First-principles data

HISS gives the (010) surface of BaV2O6 in C2/m (7.5 Å film) a calculated smallest direct gap of 5.335 eV. PBEsol+DMFT gives Mn₂Ta₂O₇ in C2/m, No. 12 (remark: not the ground state) a largest lasting moment of a d shell in the paramagnet of 4.844 μB and a largest instantaneous moment of a d shell of 4.860 μB. PBEsol gives the Cu₂Sn₃(0001) surface in R3̄c, No. 167 (5.2 Å film) a surface energy of 0.9 J/m2. HSE06 gives a (11-20) film of SrBiO3 (about 12 Å thick (on the ordered crystal's own axes), with S for the outermost O) a calculated band gap of 1.8 eV.